## Al₂Cu [I4/mcm, tetragonal], freestanding 0.99 nm (110) film, 9 atomic layers, both faces Al-terminated and cut 1.35 Å above the next Al layer, with 4.9 N atoms/nm² adsorbed in an ordered layer on the top face
r²SCAN results
density of states at the Fermi level (per atom of the conductor): 0.365 states/(eV atom)

## SiOCH, modeled as methylated amorphous SiO₂ with 2.8 Si-CH₃ and 1.4 OH per nm², butylamine adsorbed, 1.45 nm² cell
transition-state theory on rev-vdW-DF2//r2SCAN+rVV10 results
remark: not checked against measurements; one patch of a glass that a learned potential made; the slab may have a lower form
Arrhenius activation energy of molecular desorption (250 °C): 0.94 eV
log10 of the rate constant of molecular desorption in s⁻¹ (150 °C): 6.8
log10 of the rate constant of molecular desorption in s⁻¹ (250 °C): 8.9
log10 of the rate constant of molecular desorption in s⁻¹ (350 °C): 10.4
log10 of the rate constant of molecular desorption in s⁻¹ (450 °C): 11.4

## the reaction CH2N* → HCN* + H* on Al/Ir-terminated IrAl(110)
harmonic transition-state theory on r2SCAN+rVV10//rev-vdW-DF2 results
remark: the same calculation in rev-vdW-DF2 missed its lab check on barriers
log10 of the forward rate constant in s⁻¹ (200 °C): 1.7
log10 of the forward rate constant in s⁻¹ (300 °C): 3.8
log10 of the forward rate constant in s⁻¹ (400 °C): 5.2
log10 of the backward rate constant in s⁻¹ (300 °C, per site at unit coverages): 2.9

## amorphous InGaZnO4, O atom (neighbours Ga at 1.93 Å (which has 4 O), Zn at 2.04 Å (4 O), In at 2.07 Å (5 O), In at 2.45 Å (3 O); 3.47 Å from the defect) at an O vacancy holding one H (charge -1; as H on metal; the missing O was bonded to 1 Ga and 2 Zn; nearest metals Ga at 1.8 Å, Zn at 2.1 Å, In at 2.5 Å, Zn at 3.0 Å and Zn at 3.4 Å)
HSE06 on r2SCAN geometries results
remark: such values missed their lab check; a learned potential made the glass; metals trap two of the electrons, and in HSE06 such forms are almost never as stable as charge +1; includes a lasting rearrangement of the glass
quadrupole coupling C_Q of ¹⁷O: -2.30 MHz
field-gradient asymmetry η: 0.68

## CH₃Cl(ads) on Rh(211)
rev-vdW-DF2 results
shortest bond from adsorbate Cl to surface Rh: 2.48 Å
longest C-H bond length within the adsorbate: 1.10 Å
C-Cl bond length within the adsorbate: 1.84 Å

## gas-phase reaction TaCl5(AsH3) → TaCl5 + AsH3
ωB97M-V//PBE0-D3(BJ) results
remark: not checked against measurements
bond dissociation enthalpy at 298 K: 45.0 kJ/mol
Gibbs energy of reaction at 298 K and 1 bar: -1 kJ/mol
Gibbs energy of reaction at 500 K and 1 bar: -33 kJ/mol
Gibbs energy of reaction at 700 K and 1 bar: -64 kJ/mol

## amorphous TiO2 with 4.1 OH per nm², reaction O-H* + MoCl5 → O-MoCl4* + HCl at a full inhibitor layer of butanethiol (bound by BuSH + OH* → C4H9S* + H2O; 2.7 per nm²), 1.46 nm² cell
HSE06-D3(BJ)//r2SCAN+rVV10 results
remark: not checked against measurements; a lower path may exist; an unconfirmed saddle; one patch of a glass that a learned potential made
transition-state energy (relative to the separated reactants): 0.00 eV
activation barrier (from the adsorbed state): 1.84 eV
shift of the transition-state energy by the inhibitor (inhibited less uninhibited surface, each at its best site): 1.12 eV

## non-crystalline In-Ga oxide of metal composition In:Ga = 1:2, O atom (bonded to 2 In and 2 Ga; to 2 In and 1 Ga without the defect; 2.96 Å from the defect) at interstitial H (charge -1; as a hydroxyl; nearest metals Ga at 2.3 Å, Ga at 2.5 Å, In at 2.7 Å, Ga at 2.9 Å and In at 3.1 Å)
r²SCAN results
remark: such values missed their lab check; a learned potential made the glass; metals trap two of the electrons, and in HSE06 such forms are almost never as stable as charge +1
quadrupole coupling C_Q of ¹⁷O: 3.33 MHz
field-gradient asymmetry η: 0.85

## a single Ru adatom on two layers of pseudomorphic Ag on Mo(110)
transition-state theory on RPBE with r2SCAN+rVV10's prefactor results
remark: not checked against measurements; the added element's arrangement is assumed; the prefactor is assumed, and may be tenfold off
rate per path of exchange with a surface atom (25 °C): 360000 s⁻¹
rate per path of exchange with a surface atom (100 °C): 9e+06 s⁻¹
rate per path of exchange with a surface atom (250 °C): 3.5e+08 s⁻¹
rate per path of exchange with a surface atom (400 °C): 2.7e+09 s⁻¹

## gas-phase abstraction SiH(N(CH3)2)3 + OH → Si(N(CH3)2)3 + H2O
ωB97X-D3(BJ) results
O-H distance (new bond in the second product): 0.96 Å
O-H Mayer bond order (new bond in the second product): 1.00
Hirshfeld charge on the O in the second product: -0.33 e

## intermediate of the gas-phase ligand exchange Co(acac)2 + BH3 → CoH(acac) + BH2OC(CH3)(CHC(CH3)(O)), quartet, with both the old and the new bonds; acac: acetylacetonate
ωB97X-D3(BJ) results
Co-O distance (bond that the reaction breaks): 2.02 Å
Co-O Mayer bond order (bond that the reaction breaks): 0.60
B-H distance (bond that the reaction breaks): 1.28 Å
B-H Mayer bond order (bond that the reaction breaks): 0.71
Co-H distance (bond that the reaction forms): 1.82 Å
Co-H Mayer bond order (bond that the reaction forms): 0.30

## diamond (C), B interstitial defect, charge +1, no free-carrier scattering, 1e20 defects/cm³, 300 K, relaxation-time approximation
PBEsol (partly with r2SCAN force constants) + T-matrix and Boltzmann transport results
remark: the same calculation in r2SCAN missed its lab check on dopants that give free carriers; from a small supercell, whose images affect the defect strongly
phonon frequency (below which 50% of the heat is carried): 4.6 THz
phonon mean free path (below which 50% of the heat is carried): 1300 nm

## zinc blende AlAs, F interstitial defect
DD-RSH-CAM results
remark: a lower state may be missing; this method missed its lab check
transition level above valence band (+1/-1): 0.56 eV
transition level below conduction band (+1/-1): 1.67 eV

## wurtzite AlN with In on 8.33% of the cation sites, (0001) film at -2% biaxial strain, one quasi-random Al44In4N48 cell
LDA results
remark: not checked against measurements
lattice constant a: 3.059 Å
lattice constant c: 5.068 Å

## nitrogen adatom on the (101̄1) surface of ruthenium
rev-vdW-DF2 results
remark: this method missed its lab check
formation energy (against NH3(g) and H2(g)): -0.34 eV

## N on O's site in amorphous Ga2O3, at an O site originally bonded to Ga at 1.90 Å, Ga at 1.90 Å, Ga at 1.98 Å
HSE06 (relaxed in HSE06) results
remark: a learned potential made the glass; not checked against measurements, and a related check on crystals missed; the RPA puts such levels lower in energy; one site in one model
transition level below conduction band (+1/-1): 1.98 eV

## amorphous Ga-Zn oxide (Ga:Zn = 5:1), Ga atom (bonded to 5 O at 1.84 to 2.08 Å), defect-free, quenched sample 2
LAK on r2SCAN geometries results
remark: such values missed their lab check; a learned potential made the glass
quadrupole coupling C_Q of ⁷¹Ga: -24.3 MHz

## Ge(100)-(2×1) with SH-Ge-Ge-H dimers, all oriented the same way along the row, reaction S-H* + MoO2Cl2 → S-MoO2Cl* + HCl (first ligand exchange), 1.28 nm² cell
transition-state theory on HSE06-D3(BJ)//r2SCAN+rVV10 results
remark: r2SCAN+rVV10 missed its lab check on barriers
log10 of the rate of crossing the barrier in s⁻¹ (from the gas at 1 Torr, per free site, 100 °C): 1.2
log10 of the rate of crossing the barrier in s⁻¹ (from the gas at 1 Torr, per free site, 200 °C): 0.9
log10 of the rate of crossing the barrier in s⁻¹ (from the gas at 1 Torr, per free site, 300 °C): 0.7
log10 of the rate of crossing the barrier in s⁻¹ (from the gas at 1 Torr, per free site, 400 °C): 0.6
log10 of the rate constant of crossing the barrier in s⁻¹ (from the adsorbed state, 100 °C): 3.7
log10 of the rate constant of crossing the barrier in s⁻¹ (from the adsorbed state, 200 °C): 5.5

## unimolecular decomposition of VO(OH)₂(g) to V(OH)₂(g) and O(g)
CCSD(T)//ωB97X-D3(BJ) results
remark: not checked against measurements; some of this molecule's thresholds have a large triples correction
bond dissociation energy at 0 K: 6.26 eV

## pristine (0001) facet of α-phase Al₂O₃, O atom (bonded to H and C) of intact adsorbed EtCOOH, coverage 0.73 per nm²
r2SCAN ΔSCF on r2SCAN+rVV10 geometries results
remark: at best metastable, as a reacted form is lower; less sure, as electrons probably drifted into a level that the hole pulls down
core-level O 1s binding energy (from the vacuum level of the adsorbate-free surface, calibrated to one measured line): 541.04 eV
core-level O 1s binding-energy shift (relative to the substrate's own line): 5.70 eV
final-state (screening) part of the O 1s shift (relative to the substrate's own line): 1.30 eV

## Co at the Mo(110)/β-Si₃N₄(0001) coincidence interface, substituting on the most open Mo site, one solute atom per 1.05 nm², matched at 15:2 surface cells, rotated by 19.5°, Si3N4 strained by 3.6% and 1.5%
r²SCAN results
remark: not checked against measurements; an idealized interface, with no sites tried inside the Si3N4
segregation energy from a substitutional site in bulk Mo (negative if bound): -0.41 eV

## H-covered Si(110), reaction SnCl4(g) + H* → SnCl3* + HCl(g) (exchange with a surface group; the two bonds swap partners) at a surface Si atom, 1.25 nm² cell
r2SCAN+rVV10 results
length of the new Sn-Si bond in the product: 2.61 Å

## gaseous In(dmamp), dmamp: 1-dimethylamino-2-methyl-2-propoxo
PBE0-D3(BJ) results
In-O distance (centre to ligand): 2.071 Å
In-N distance (centre to ligand): 2.600 Å
intrinsic atomic orbital charge on the central In: 0.40 e
Bader charge on the central In: 0.67 e

## amorphous InGaZnO_x (In/Ga/Zn molar ratio 2/2/1), Ga atom (bonded to 5 O at 1.88 to 2.09 Å), defect-free, quenched sample 1
r2SCAN with semicore states results
remark: such values missed their lab check; a learned potential made the glass
quadrupole coupling C_Q of ⁷¹Ga: -8.0 MHz

## amorphous In-Ga-Zn oxide (In:Ga:Zn = 1:3:6), Ga atom (neighbours O at 1.85, 1.86, 1.88 and 1.89 Å; nearest metal Ga at 2.95 Å; 5.09 Å from the defect) at an O vacancy holding one H (charge 0; as H on metal; the missing O was bonded to 1 Ga and 3 Zn; nearest metals Zn at 1.5 Å, Ga at 2.1 Å, Zn at 2.6 Å, Zn at 3.1 Å and Ga at 3.2 Å)
LAK on r2SCAN geometries results
remark: a learned potential made the glass; this form is never the stable one in HSE06
net s spin on the atom (in its PAW sphere): 0.001 electrons
net p spin on the atom (in its PAW sphere): 0.001 electrons
net d spin on the atom (in its PAW sphere): 0.001 electrons

## NH₂/NH-terminated amorphous Si₃N₄ (4.3 NH₂/nm², 4.3 NH/nm²), reaction [C4H7O2]* + Mo(CO)6 → [C4H7O2]Mo(CO)5* + CO at a full inhibitor layer of butanoic acid (bound by nPrCOOH + NH2* → C4H7O2* + NH3; 4.3 per nm²), less one molecule per cell,, 1.16 nm² cell, gas at 10 Pa
transition-state theory on optB88-vdW//r2SCAN+rVV10 results
remark: not checked against measurements; its edge-sharing tetrahedra may be unusually reactive; one patch of a glass that a learned potential made; the slab has a lower form; with estimated vibrations
Arrhenius activation energy of the reaction from the adsorbed state (250 °C): 1.31 eV
log10 of the rate constant of the reaction from the adsorbed state in s⁻¹ (250 °C): -0.3
log10 of the reverse rate constant in s⁻¹ (250 °C): 8.9
log10 of the reaction probability per collision (250 °C): -10.0

## reaction CH3NCH* → CH3N* + CH* on Si/Ti-terminated C54-TiSi2(131) (axes a < b < c)
RPBE//rev-vdW-DF2 results
remark: not checked against measurements
reaction energy (each species adsorbed separately): -0.83 eV

## gaseous Ir(SiH3)(CO)2, name: dicarbonyl(silyl)iridium
ωB97X-D3(BJ) results
Ir-Si distance: 2.297 Å
Ir-C distance (center to ligand): 1.904 Å
C-Ir-C angle: 153 degrees
C-Ir-Si angle: 87 degrees

## amorphous InGaZnO_x (In/Ga/Zn molar ratio 2/1/2), O atom (neighbours Zn at 2.00 Å (which has 4 O), In at 2.05 Å (6 O), In at 2.09 Å (5 O)), defect-free, quenched sample 3, 1 eV broadening, energy scale calibrated to ZnO's measured peak
r2SCAN with a full core hole results
remark: not checked against measurements; a learned potential made the glass
peak cross-section of the O K-edge absorption (1st of 3 peaks): 0.66 Mb
peak cross-section of the O K-edge absorption (2nd of 3 peaks): 0.70 Mb
peak cross-section of the O K-edge absorption (3rd of 3 peaks): 0.78 Mb

## non-crystalline Ga-Zn oxide of metal composition Ga:Zn = 1:1, O atom (bonded to 1 Ga and 2 Zn; 2.69 Å from the defect) at an O vacancy holding one H (charge -1; as H on metal; the missing O was bonded to 2 Ga and 2 Zn; nearest metals Ga at 1.3 Å, Zn at 1.8 Å, Zn at 2.1 Å, Zn at 3.2 Å and Zn at 3.4 Å)
r²SCAN results
remark: such values missed their lab check; a learned potential made the glass; metals trap two of the electrons, and in HSE06 such forms are almost never as stable as charge +1
quadrupole coupling C_Q of ¹⁷O: 4.77 MHz
field-gradient asymmetry η: 0.55

## SiClF3 adsorbed on Ni/Si-terminated NiSi(111)
detailed balance with unit sticking on optB88-vdW//rev-vdW-DF2 results
remark: the same calculation in rev-vdW-DF2 missed its lab check on binding energies
log10 of the desorption rate constant in s⁻¹ (200 °C): 12.3
log10 of the desorption rate constant in s⁻¹ (300 °C): 12.7
log10 of the desorption rate constant in s⁻¹ (400 °C): 13.1

## gas-phase reaction TiMe(OMe)3 → TiMe(OMe)2 + OMe
a collision-limit estimate on ωB97M(2)//PBE0-D3(BJ) results
remark: not checked against measurements
log10 of an upper bound on the high-pressure rate constant in s⁻¹ (200 °C): -26.8
log10 of an upper bound on the high-pressure rate constant in s⁻¹ (300 °C): -18.6
log10 of an upper bound on the high-pressure rate constant in s⁻¹ (400 °C): -12.8